Computed values

Formula; Symmetry; Method; Result
manganese titanium oxide (MnTiO4); P21/c; HSE; "electronic contribution to the dielectric constant 7.17; refractive index n 2.68; birefringence Δn 0.208; sub-bandgap reflectance 0.208; electronic contribution to the polarizability 9.51 Å³ per formula unit"
KBaPS4; Pnma; r2SCAN and r2SCAN+rVV10; "electronic contribution to the dielectric constant 3.83; ionic part of the relative permittivity 4.48; refractive index n 1.96; birefringence Δn 0.070; sub-bandgap reflectance 0.105; electronic contribution to the polarizability 22.2 Å³ per formula unit"